First-principles data

| crystal | space group | case | theory | remark | result |
|---|---|---|---|---|---|
| InGaZnO4 (amorphous, low density, 5.24 g/cm³) | - | O atom (neighbours Ga at 1.86 Å (which has 3 O), In at 2.12 Å (5 O), In at 2.19 Å (5 O); 3.13 Å from the defect) at an O vacancy (charge 0; the missing O was bonded to 1 In, 1 Ga and 2 Zn; nearest metals Ga at 1.5 Å, In at 1.9 Å, Zn at 2.4 Å, Zn at 2.5 Å and Zn at 3.6 Å) | LAK ΔSCF on r²SCAN geometries | not checked against measurements; a learned potential made the glass | ΔBE(O 1s) relative to the O mean in the defect-free film 0.11 eV |
| α-quartz SiO2 | P3221 | C on O's site next to interstitial Cu, charge -1, atom: O with 1 Si at 1.57 Å and 1 Cu at 1.79 Å, 1.8 Å from the defect | HSE06 ΔSCF on r²SCAN geometries | such values missed their lab check | O 1s core-level shift (CLS) referenced to the ideal bulk crystal -3.12 eV |
| Mo(110), with half a layer of O in threefold hollows (2×1) | - | O atom (bonded to C) of intact adsorbed tricarbonyl(1,3-cyclohexadiene)ruthenium, coverage 0.89 per nm² | RPBE ΔSCF on r²SCAN+rVV10 geometries | not checked against measurements; at best metastable, as a reacted form is lower | core-level O 1s binding-energy shift (relative to O bonded to C in gaseous Ru(chd)(CO)3, after adding the adsorbate-free surface's work function) -1.24 eV |
| amorphous La2O3 on amorphous HfO2 | - | O atom (bonded to 4 Hf at 2.10 to 2.32 Å; 3.6 Å into the amorphous HfO2 from the interface) in a stack | HSE06 ΔSCF | atoms' shifts narrowly missed their lab check; one small model of the interface; includes this model's interface dipole | O 1s XPS peak shift towards higher binding energy from the average position inside the amorphous La2O3 1.93 eV |
| (0001) surface of ruthenium with every fcc hollow occupied by one hydrogen atom | - | O atom (in HO2; bonded to H and O, and to Ru of the surface) of reacted O2 (turned into HO2 (with H from the slab, on Ru)), coverage 0.99 × 10¹⁴ cm⁻² | PBEsol ΔSCF on r²SCAN+rVV10 geometries | not checked against measurements; other products may be lower | O 1s binding energy shift relative to O bonded to 2 H in gas-phase H2O, with the work function of the adsorbate-free surface added -2.62 eV |
| (0001)-oriented α-Al2O3 with its surface hydroxylated to 15.3 bridging OH per nm² | - | O atom (in C8H11O2Si; bonded to C and Si; accepting an H bond from O; one of 2 alike) of the adsorbed product of the step O-H* + SiPh(OMe)3 → O-SiPh(OMe)2* + MeOH, coverage 0.73 × 10¹⁴ cm⁻² | PBEsol ΔSCF on r²SCAN+rVV10 geometries | not checked against measurements; the product may have lower forms | core-level O 1s binding-energy shift (relative to O bonded to C and Si in gaseous SiPh(OMe)3) -0.92 eV |
| (2×1)-reconstructed Si(100) surface with each dimer atom capped by one H | - | O atom (in CH3O2; bonded to C, and to Si of the surface) of reacted HCOOH (turned into CH3O2 (with H from the slab, on Si)), coverage 0.85 × 10¹⁴ cm⁻² | PBEsol ΔSCF on r²SCAN+rVV10 geometries | not checked against measurements; other products may be lower | O 1s BE shift (reference: O attached to C in HCOOH vapor) -2.44 eV |
| amorphous Al2O3 on amorphous InGaZn4O7 | - | O atom (bonded to 1 H at 0.97 Å and 3 Al at 1.91 to 1.98 Å; bonded to the added H; 1.8 Å into the amorphous Al2O3 from the interface) at interstitial H (charge +1; 1.1 Å into the amorphous Al2O3 from the interface) in a stack | PBEsol ΔSCF on HSE06 geometries | atoms' shifts narrowly missed their lab check; one small model of the interface; includes this model's interface dipole | ΔE_B(O 1s) referenced to the average line position inside the a-InGaZn4O7 layer without the defect 2.46 eV; initial-state term of the O 1s XPS chemical shift, measured from the mean peak position within the amorphous InGaZn4O7 layer of the model without the defect 0.74 eV; final-state shift ΔE_FS(O 1s) vs. the mean line inside a-InGaZn4O7 without the defect 1.72 eV |
| model 4 of the SiO2/Si(001) interface | - | O atom (bonded to 2 Si at 1.63 to 1.64 Å with an angle of 138°; 3.4 Å from the defect's centre; 0.1 Å into the Si from the interface) at a Si dangling bond (backed by three Si, a centre of the Pb family) (charge -1; 1.1 Å into the Si from the interface) in a stack | HSE06 ΔSCF | atoms' shifts narrowly missed their lab check; one small model of the interface; includes this model's interface dipole | ΔE_B(O 1s) referenced to the average line position inside the a-SiO2 layer without the defect -1.81 eV |
| a-Ga-Zn-O (cation ratio Ga:Zn = 2:1) | - | O atom (neighbours Ga at 1.87 Å (which has 4 O), Zn at 2.00 Å (5 O), Zn at 2.00 Å (3 O), Ga at 2.33 Å (5 O); H at 2.22 Å; 2.22 Å from the defect) at an O vacancy holding one H (charge -1; as H on metal; the missing O was bonded to 2 Ga and 1 Zn; nearest metals Ga at 1.3 Å, Ga at 2.0 Å, Zn at 2.1 Å, Ga at 3.1 Å and Ga at 3.3 Å) | HSE06 ΔSCF on r²SCAN geometries | not checked against measurements; a learned potential made the glass; metals trap two of the electrons, and in HSE06 such forms are almost never as stable as charge +1; without the cell's charged background, about 0.2 eV higher per unit of positive charge | ΔBE(O 1s) relative to the O mean in the defect-free film -0.43 eV |
| amorphous In-Ga oxide (In:Ga = 1:1) | - | O atom (of a hydroxyl; neighbours Ga at 2.06 Å (which has 5 O), In at 2.25 Å (5 O); H at 0.980 Å; 0.98 Å from the defect) at interstitial H (charge -1; as a hydroxyl; nearest metals Ga at 2.5 Å, In at 2.6 Å, Ga at 2.8 Å, In at 3.2 Å and In at 3.3 Å) | LAK ΔSCF on r²SCAN geometries | a learned potential made the glass; metals trap two of the electrons, and in HSE06 such forms are almost never as stable as charge +1; without the cell's charged background, about 0.2 eV higher per unit of positive charge | ΔBE(O 1s) relative to the O mean in the defect-free film 0.51 eV |
| model 2 of an amorphous SiO2 film on amorphous InGaZnO4 | - | O atom (bonded to 2 Si at 1.63 to 1.64 Å with an angle of 116°; 2.7 Å into the amorphous SiO2 from the interface) in a stack | r²SCAN ΔSCF on HSE06 geometries | atoms' shifts narrowly missed their lab check; one small model of the interface; includes this model's interface dipole | O 1s XPS peak shift towards higher binding energy from the average position inside the amorphous InGaZnO4 1.57 eV |
| a-HfO2-coated a-Al2O3 | - | O atom (bonded to 1 Al at 1.88 Å and 2 Hf at 2.05 to 2.16 Å; 2.8 Å from the defect's centre; 1.7 Å into the amorphous HfO2 from the interface) at an O vacancy (charge +2; 3.1 Å into the amorphous HfO2 from the interface) in a stack | r²SCAN ΔSCF on HSE06 geometries | atoms' shifts narrowly missed their lab check; one small model of the interface | ΔE_B(O 1s) referenced to the average line position inside the a-HfO2 layer without the defect 1.32 eV |
| amorphous In-Zn oxide (In:Zn = 5:1) | - | O atom (neighbours In at 2.08 Å (which has 5 O), In at 2.12 Å (5 O), In at 2.24 Å (6 O), In at 2.27 Å (6 O); 3.43 Å from the defect) at an O vacancy (charge +2; the missing O was bonded to 4 In; nearest metals In at 2.3 Å, In at 2.5 Å, In at 2.6 Å, In at 2.7 Å and Zn at 3.2 Å) | r²SCAN ΔSCF | not checked against measurements; a learned potential made the glass; without the cell's charged background, about 0.2 eV higher per unit of positive charge | ΔBE(O 1s) relative to the O mean in the defect-free film 0.14 eV |
| amorphous In-Ga-Zn oxide (In:Ga:Zn = 1:4:1) | - | O atom (of a hydroxyl; neighbours Ga at 1.86 Å (which has 4 O), In at 2.11 Å (5 O); H at 0.994 Å; 0.99 Å from the defect) at interstitial H (charge -1; as a hydroxyl; nearest metals Ga at 2.4 Å, In at 2.4 Å, Ga at 2.6 Å, Ga at 2.7 Å and Ga at 3.3 Å) | HSE06 ΔSCF on r²SCAN geometries | a learned potential made the glass; metals trap two of the electrons, and in HSE06 such forms are almost never as stable as charge +1; includes a lasting rearrangement of the glass; without the cell's charged background, about 0.2 eV higher per unit of positive charge | ΔBE(O 1s) relative to the O mean in the defect-free film 1.41 eV |
| non-crystalline HfO2 carrying 6.7 OH per nm² of surface | - | O atom (in C5HF6O2; bonded to C; accepting an H bond from O) of reacted hexafluoroacetylacetone (enol) (split into C5HF6O2 (on Hf) and H (on O)), coverage 0.84 × 10¹⁴ cm⁻² | r²SCAN ΔSCF on r²SCAN+rVV10 geometries | not checked against measurements; one small patch, and a learned potential made the glass; other products may be lower | core-level O 1s binding-energy shift (relative to O bonded to C in gaseous Hhfac) -2.51 eV; initial-state part of the O 1s shift (relative to O bonded to C in gaseous Hhfac) -1.16 eV; final-state (screening) part of the O 1s shift (relative to O bonded to C in gaseous Hhfac) -1.35 eV |
| bare NiAl (110) substrate | - | O atom (bonded to 2 O) of intact adsorbed O3, coverage 1.08 × 10¹⁴ cm⁻² | PBEsol ΔSCF on r²SCAN+rVV10 geometries | not checked against measurements; at best metastable, as a reacted form is lower | core-level O 1s binding-energy shift (relative to O bonded to 2 O in gaseous O3, after adding the adsorbate-free surface's work function) -10.34 eV |
| a-In–Ga–Zn–O with cation ratio In:Ga:Zn = 4:1:1 | - | O atom (neighbours In at 2.03 Å (which has 4 O), In at 2.14 Å (4 O), In at 2.17 Å (6 O); 2.0 Å from the defect) at an O vacancy (charge +2; the missing O was bonded to 4 In; nearest metals In at 2.2 Å, In at 2.2 Å, In at 2.7 Å, In at 3.4 Å and In at 3.7 Å) | LAK ΔSCF on r²SCAN geometries | not checked against measurements; a learned potential made the glass; includes a lasting rearrangement of the glass; without the cell's charged background, about 0.2 eV higher per unit of positive charge | ΔBE(O 1s) relative to the O mean in the defect-free film 0.22 eV |
| a-In–Ga–Zn–O with cation ratio In:Ga:Zn = 5:1:3 | - | O atom (neighbours Ga at 1.85 Å (which has 4 O), In at 2.06 Å (4 O), In at 2.14 Å (5 O); 2.52 Å from the defect) at an O vacancy (charge 0; the missing O was bonded to 4 In; nearest metals In at 1.8 Å, In at 2.2 Å, In at 2.3 Å, In at 2.5 Å and In at 3.7 Å) | r²SCAN ΔSCF | not checked against measurements; a learned potential made the glass | ΔBE(O 1s) relative to the O mean in the defect-free film 0.18 eV |
| a-In-Zn-O (cation ratio In:Zn = 1:5) | - | O atom (of a hydroxyl; neighbours Zn at 1.97 Å (which has 5 O), Zn at 2.03 Å (5 O), Zn at 2.10 Å (5 O); H at 0.969 Å; 0.97 Å from the defect) at interstitial H (charge +1; as a hydroxyl; nearest metals Zn at 2.4 Å, Zn at 2.5 Å, Zn at 2.6 Å, Zn at 2.6 Å and Zn at 2.7 Å) | r²SCAN ΔSCF | a learned potential made the glass; includes a lasting rearrangement of the glass; without the cell's charged background, about 0.2 eV higher per unit of positive charge | ΔBE(O 1s) relative to the O mean in the defect-free film 1.30 eV |
| a-In-Zn-O (cation ratio In:Zn = 1:2) | - | O atom (of those within 4 Å) whose 1s level changes most at an O vacancy (charge +2) | r²SCAN ΔSCF | not checked against measurements; a learned potential made the glass; without the cell's charged background, about 0.2 eV higher per unit of positive charge; some sites aren't minima in HSE06; some sites include a lasting rearrangement of the glass | mean O 1s binding energy of 8 sites minus that of all O atoms in the defect-free film 0.37 eV; O 1s core-level shift (CLS) from the mean O 1s BE of the defect-free film, minimum across 8 sites 0.12 eV; O 1s core-level binding energy shift relative to the O average in the defect-free film (maximum over 8 sites) 0.54 eV |
| bare GaAs(110) | - | O atom (bonded to H and C, and to Ga of the surface) of intact adsorbed MeOH, coverage 0.74 per nm² | r²SCAN ΔSCF on r²SCAN+rVV10 geometries | not checked against measurements | O 1s core-level shift (CLS) with respect to O bonded to H and C in gas-phase MeOH -0.53 eV; initial-state part of the O 1s shift (relative to O bonded to H and C in gaseous MeOH) 2.39 eV; final-state (screening) part of the O 1s shift (relative to O bonded to H and C in gaseous MeOH) -2.92 eV |
| La-doped HfO2/SiO2 gate stack on Si(001) | - | mean line of the regular O atoms inside the amorphous SiO2 on the channel's lower face in a stack | r²SCAN ΔSCF on HSE06 geometries | one small model of the interface; includes this model's interface dipole | O 1s binding energy minus its mean inside the amorphous SiO2 on the top side of the channel -0.22 eV |
| amorphous Ga2O3 | - | O atom (neighbours Ga at 1.82 Å (which has 4 O), Ga at 1.88 Å (5 O), Ga at 1.97 Å (6 O)), quenched sample no. 2, free of defects | HSE06 ΔSCF on r²SCAN geometries | not checked against measurements; a learned potential made the glass | ΔBE(O 1s) relative to the O mean in the defect-free film 0.16 eV |